First-principles data

Al₂YLuO₆ (Pmc2₁), temperature: 300, grain: 20, mass of: Y, mass: 175.0 | Boltzmann equation in r2SCAN, with Y's mass set to 175 | mean lattice thermal conductivity at 300 K by the Boltzmann equation in r2SCAN, with one element's mass changed: 10.99 W/(m K) | lattice thermal conductivity in its best direction at 300 K by the Boltzmann equation in r2SCAN, with one element's mass changed: 11.98 W/(m K) | lattice thermal conductivity in its worst direction at 300 K by the Boltzmann equation in r2SCAN, with one element's mass changed: 9.73 W/(m K) | ratio of the best direction's lattice thermal conductivity to the worst's at 300 K by the Boltzmann equation in r2SCAN, with one element's mass changed: 1.23 | mean lattice thermal conductivity with one isotope of each element at 300 K by the Boltzmann equation in r2SCAN, with one element's mass changed: 11.02 W/(m K) | mean width of the phonons, as a share of their frequency, at 300 K by the Boltzmann equation in r2SCAN, with one element's mass changed: 1.5 %
YDyO₂Te (P2₁/c), temperature: 300, mass of: Y, mass: 162.5 | Boltzmann equation in r2SCAN, with Y's mass set to 162.5 | mean lattice thermal conductivity at 300 K by the Boltzmann equation in r2SCAN, with one element's mass changed: 5.21 W/(m K) | lattice thermal conductivity in its best direction at 300 K by the Boltzmann equation in r2SCAN, with one element's mass changed: 7.52 W/(m K) | lattice thermal conductivity in its worst direction at 300 K by the Boltzmann equation in r2SCAN, with one element's mass changed: 1.72 W/(m K) | ratio of the best direction's lattice thermal conductivity to the worst's at 300 K by the Boltzmann equation in r2SCAN, with one element's mass changed: 4.36 | mean lattice thermal conductivity with one isotope of each element at 300 K by the Boltzmann equation in r2SCAN, with one element's mass changed: 5.26 W/(m K) | mean width of the phonons, as a share of their frequency, at 300 K by the Boltzmann equation in r2SCAN, with one element's mass changed: 1.4 %
NaMgVO4 (Cmcm), temperature: 300, mass of: Na, mass: 6.9 | Boltzmann equation in r2SCAN, with Na's mass set to 6.9 | mean lattice thermal conductivity at 300 K by the Boltzmann equation in r2SCAN, with one element's mass changed: 3.12 W/(m K) | lattice thermal conductivity in its best direction at 300 K by the Boltzmann equation in r2SCAN, with one element's mass changed: 3.23 W/(m K) | lattice thermal conductivity in its worst direction at 300 K by the Boltzmann equation in r2SCAN, with one element's mass changed: 3.02 W/(m K) | ratio of the best direction's lattice thermal conductivity to the worst's at 300 K by the Boltzmann equation in r2SCAN, with one element's mass changed: 1.07 | mean lattice thermal conductivity with one isotope of each element at 300 K by the Boltzmann equation in r2SCAN, with one element's mass changed: 3.13 W/(m K) | mean width of the phonons, as a share of their frequency, at 300 K by the Boltzmann equation in r2SCAN, with one element's mass changed: 5.0 %
HgLi₂SiO₄ (Pnma), temperature: 300, mass of: Hg, mass: 112.4 | Boltzmann equation in r2SCAN, with Hg's mass set to 112.4 | mean lattice thermal conductivity at 300 K by the Boltzmann equation in r2SCAN, with one element's mass changed: 3.71 W/(m K) | lattice thermal conductivity in its best direction at 300 K by the Boltzmann equation in r2SCAN, with one element's mass changed: 4.87 W/(m K) | lattice thermal conductivity in its worst direction at 300 K by the Boltzmann equation in r2SCAN, with one element's mass changed: 3.02 W/(m K) | ratio of the best direction's lattice thermal conductivity to the worst's at 300 K by the Boltzmann equation in r2SCAN, with one element's mass changed: 1.62 | mean lattice thermal conductivity with one isotope of each element at 300 K by the Boltzmann equation in r2SCAN, with one element's mass changed: 3.74 W/(m K) | mean width of the phonons, as a share of their frequency, at 300 K by the Boltzmann equation in r2SCAN, with one element's mass changed: 2.6 %
β-PtO₂, temperature: 300, grain: 20, mass of: Pt, mass: 73.0 | Boltzmann equation in r2SCAN, with Pt's mass set to 73 | mean lattice thermal conductivity at 300 K by the Boltzmann equation in r2SCAN, with one element's mass changed: 90.74 W/(m K) | lattice thermal conductivity in its best direction at 300 K by the Boltzmann equation in r2SCAN, with one element's mass changed: 128.5 W/(m K) | lattice thermal conductivity in its worst direction at 300 K by the Boltzmann equation in r2SCAN, with one element's mass changed: 70.66 W/(m K) | ratio of the best direction's lattice thermal conductivity to the worst's at 300 K by the Boltzmann equation in r2SCAN, with one element's mass changed: 1.82 | mean lattice thermal conductivity with one isotope of each element at 300 K by the Boltzmann equation in r2SCAN, with one element's mass changed: 91.58 W/(m K) | mean width of the phonons, as a share of their frequency, at 300 K by the Boltzmann equation in r2SCAN, with one element's mass changed: 0.4 %
Rb2Cd3O4 (C2/c), temperature: 300, mass of: Rb, mass: 43.0 | Boltzmann equation in r2SCAN, with Rb's mass set to 43 | mean lattice thermal conductivity at 300 K by the Boltzmann equation in r2SCAN, with one element's mass changed: 1.05 W/(m K) | lattice thermal conductivity in its best direction at 300 K by the Boltzmann equation in r2SCAN, with one element's mass changed: 1.41 W/(m K) | lattice thermal conductivity in its worst direction at 300 K by the Boltzmann equation in r2SCAN, with one element's mass changed: 0.83 W/(m K) | ratio of the best direction's lattice thermal conductivity to the worst's at 300 K by the Boltzmann equation in r2SCAN, with one element's mass changed: 1.70 | mean lattice thermal conductivity with one isotope of each element at 300 K by the Boltzmann equation in r2SCAN, with one element's mass changed: 1.05 W/(m K) | mean width of the phonons, as a share of their frequency, at 300 K by the Boltzmann equation in r2SCAN, with one element's mass changed: 5.8 %
AlRhB₂O₆ (R3̄), temperature: 300, grain: 20, mass of: Al, mass: 103.0 | Boltzmann equation in r2SCAN, with Al's mass set to 103 | mean lattice thermal conductivity at 300 K by the Boltzmann equation in r2SCAN, with one element's mass changed: 34.99 W/(m K) | lattice thermal conductivity in its best direction at 300 K by the Boltzmann equation in r2SCAN, with one element's mass changed: 36.78 W/(m K) | lattice thermal conductivity in its worst direction at 300 K by the Boltzmann equation in r2SCAN, with one element's mass changed: 31.42 W/(m K) | ratio of the best direction's lattice thermal conductivity to the worst's at 300 K by the Boltzmann equation in r2SCAN, with one element's mass changed: 1.17 | mean lattice thermal conductivity with one isotope of each element at 300 K by the Boltzmann equation in r2SCAN, with one element's mass changed: 35.23 W/(m K) | mean width of the phonons, as a share of their frequency, at 300 K by the Boltzmann equation in r2SCAN, with one element's mass changed: 0.7 %
U₃TmTl₃O₁₂ (R3̄m), temperature: 300, mass of: Tl, mass: 85.5 | Boltzmann equation in r2SCAN, with Tl's mass set to 85.5 | mean lattice thermal conductivity at 300 K by the Boltzmann equation in r2SCAN, with one element's mass changed: 3.24 W/(m K) | lattice thermal conductivity in its best direction at 300 K by the Boltzmann equation in r2SCAN, with one element's mass changed: 3.42 W/(m K) | lattice thermal conductivity in its worst direction at 300 K by the Boltzmann equation in r2SCAN, with one element's mass changed: 3.15 W/(m K) | ratio of the best direction's lattice thermal conductivity to the worst's at 300 K by the Boltzmann equation in r2SCAN, with one element's mass changed: 1.08 | mean lattice thermal conductivity with one isotope of each element at 300 K by the Boltzmann equation in r2SCAN, with one element's mass changed: 3.24 W/(m K) | mean width of the phonons, as a share of their frequency, at 300 K by the Boltzmann equation in r2SCAN, with one element's mass changed: 2.6 %
alpha-TaBiO₄, temperature: 300, mass of: Bi, mass: 138.9 | Boltzmann equation in r2SCAN, with Bi's mass set to 138.9 | mean lattice thermal conductivity at 300 K by the Boltzmann equation in r2SCAN, with one element's mass changed: 3.47 W/(m K) | lattice thermal conductivity in its best direction at 300 K by the Boltzmann equation in r2SCAN, with one element's mass changed: 4.10 W/(m K) | lattice thermal conductivity in its worst direction at 300 K by the Boltzmann equation in r2SCAN, with one element's mass changed: 3.00 W/(m K) | ratio of the best direction's lattice thermal conductivity to the worst's at 300 K by the Boltzmann equation in r2SCAN, with one element's mass changed: 1.37 | mean lattice thermal conductivity with one isotope of each element at 300 K by the Boltzmann equation in r2SCAN, with one element's mass changed: 3.48 W/(m K) | mean width of the phonons, as a share of their frequency, at 300 K by the Boltzmann equation in r2SCAN, with one element's mass changed: 2.8 %
TaUFrO₆ (Pnma), temperature: 300, mass of: Fr, mass: 133.0 | Boltzmann equation in r2SCAN, with Fr's mass set to 133 | mean lattice thermal conductivity at 300 K by the Boltzmann equation in r2SCAN, with one element's mass changed: 1.73 W/(m K) | lattice thermal conductivity in its best direction at 300 K by the Boltzmann equation in r2SCAN, with one element's mass changed: 1.78 W/(m K) | lattice thermal conductivity in its worst direction at 300 K by the Boltzmann equation in r2SCAN, with one element's mass changed: 1.66 W/(m K) | ratio of the best direction's lattice thermal conductivity to the worst's at 300 K by the Boltzmann equation in r2SCAN, with one element's mass changed: 1.07 | mean lattice thermal conductivity with one isotope of each element at 300 K by the Boltzmann equation in r2SCAN, with one element's mass changed: 1.73 W/(m K) | mean width of the phonons, as a share of their frequency, at 300 K by the Boltzmann equation in r2SCAN, with one element's mass changed: 3.4 %
ordered Ba₀.₂₅Sr₀.₇₅Cu₂O₄ (Cmmm), temperature: 300, mass of: Ba, mass: 87.6 | Boltzmann equation in r2SCAN, with Ba's mass set to 87.6 | mean lattice thermal conductivity at 300 K by the Boltzmann equation in r2SCAN, with one element's mass changed: 11.25 W/(m K) | lattice thermal conductivity in its best direction at 300 K by the Boltzmann equation in r2SCAN, with one element's mass changed: 27.19 W/(m K) | lattice thermal conductivity in its worst direction at 300 K by the Boltzmann equation in r2SCAN, with one element's mass changed: 2.71 W/(m K) | ratio of the best direction's lattice thermal conductivity to the worst's at 300 K by the Boltzmann equation in r2SCAN, with one element's mass changed: 10.03 | mean lattice thermal conductivity with one isotope of each element at 300 K by the Boltzmann equation in r2SCAN, with one element's mass changed: 11.40 W/(m K) | mean width of the phonons, as a share of their frequency, at 300 K by the Boltzmann equation in r2SCAN, with one element's mass changed: 1.8 %
HfYbO₃ (Pnma), temperature: 300, mass of: Hf, mass: 45.0 | Boltzmann equation in r2SCAN, with Hf's mass set to 45 | mean lattice thermal conductivity at 300 K by the Boltzmann equation in r2SCAN, with one element's mass changed: 5.05 W/(m K) | lattice thermal conductivity in its best direction at 300 K by the Boltzmann equation in r2SCAN, with one element's mass changed: 5.46 W/(m K) | lattice thermal conductivity in its worst direction at 300 K by the Boltzmann equation in r2SCAN, with one element's mass changed: 4.57 W/(m K) | ratio of the best direction's lattice thermal conductivity to the worst's at 300 K by the Boltzmann equation in r2SCAN, with one element's mass changed: 1.19 | mean lattice thermal conductivity with one isotope of each element at 300 K by the Boltzmann equation in r2SCAN, with one element's mass changed: 5.09 W/(m K) | mean width of the phonons, as a share of their frequency, at 300 K by the Boltzmann equation in r2SCAN, with one element's mass changed: 2.5 %
Lu2O2S (P-3m1), temperature: 300, mass of: S, mass: 79.0 | Boltzmann equation in r2SCAN, with S's mass set to 79 | mean lattice thermal conductivity at 300 K by the Boltzmann equation in r2SCAN, with one element's mass changed: 15.63 W/(m K) | lattice thermal conductivity in its best direction at 300 K by the Boltzmann equation in r2SCAN, with one element's mass changed: 18.06 W/(m K) | lattice thermal conductivity in its worst direction at 300 K by the Boltzmann equation in r2SCAN, with one element's mass changed: 10.76 W/(m K) | ratio of the best direction's lattice thermal conductivity to the worst's at 300 K by the Boltzmann equation in r2SCAN, with one element's mass changed: 1.68 | mean lattice thermal conductivity with one isotope of each element at 300 K by the Boltzmann equation in r2SCAN, with one element's mass changed: 15.80 W/(m K) | mean width of the phonons, as a share of their frequency, at 300 K by the Boltzmann equation in r2SCAN, with one element's mass changed: 1.0 %
CdTb₄O₄Cl₆ (P3̄m1), temperature: 300, mass of: Cd, mass: 24.3 | Boltzmann equation in r2SCAN+rVV10, with Cd's mass set to 24.3 | mean lattice thermal conductivity at 300 K by the Boltzmann equation in r2SCAN, with one element's mass changed: 9.64 W/(m K) | lattice thermal conductivity in its best direction at 300 K by the Boltzmann equation in r2SCAN, with one element's mass changed: 14.17 W/(m K) | lattice thermal conductivity in its worst direction at 300 K by the Boltzmann equation in r2SCAN, with one element's mass changed: 0.57 W/(m K) | ratio of the best direction's lattice thermal conductivity to the worst's at 300 K by the Boltzmann equation in r2SCAN, with one element's mass changed: 24.86 | mean lattice thermal conductivity with one isotope of each element at 300 K by the Boltzmann equation in r2SCAN, with one element's mass changed: 9.75 W/(m K) | mean width of the phonons, as a share of their frequency, at 300 K by the Boltzmann equation in r2SCAN, with one element's mass changed: 1.4 %
NaMg₄As₃O₁₂ (I4̄2d), temperature: 300, mass of: As, mass: 50.9 | Boltzmann equation in r2SCAN, with As's mass set to 50.9 | mean lattice thermal conductivity at 300 K by the Boltzmann equation in r2SCAN, with one element's mass changed: 6.07 W/(m K) | lattice thermal conductivity in its best direction at 300 K by the Boltzmann equation in r2SCAN, with one element's mass changed: 6.80 W/(m K) | lattice thermal conductivity in its worst direction at 300 K by the Boltzmann equation in r2SCAN, with one element's mass changed: 4.60 W/(m K) | ratio of the best direction's lattice thermal conductivity to the worst's at 300 K by the Boltzmann equation in r2SCAN, with one element's mass changed: 1.48 | mean lattice thermal conductivity with one isotope of each element at 300 K by the Boltzmann equation in r2SCAN, with one element's mass changed: 6.08 W/(m K) | mean width of the phonons, as a share of their frequency, at 300 K by the Boltzmann equation in r2SCAN, with one element's mass changed: 1.4 %
Zr2N2Se (P63/mmc), temperature: 300, mass of: Zr, mass: 300.0 | Boltzmann equation in r2SCAN, with Zr's mass set to 300 | mean lattice thermal conductivity at 300 K by the Boltzmann equation in r2SCAN, with one element's mass changed: 13.24 W/(m K) | lattice thermal conductivity in its best direction at 300 K by the Boltzmann equation in r2SCAN, with one element's mass changed: 16.02 W/(m K) | lattice thermal conductivity in its worst direction at 300 K by the Boltzmann equation in r2SCAN, with one element's mass changed: 7.67 W/(m K) | ratio of the best direction's lattice thermal conductivity to the worst's at 300 K by the Boltzmann equation in r2SCAN, with one element's mass changed: 2.09 | mean lattice thermal conductivity with one isotope of each element at 300 K by the Boltzmann equation in r2SCAN, with one element's mass changed: 14.53 W/(m K) | mean width of the phonons, as a share of their frequency, at 300 K by the Boltzmann equation in r2SCAN, with one element's mass changed: 0.7 %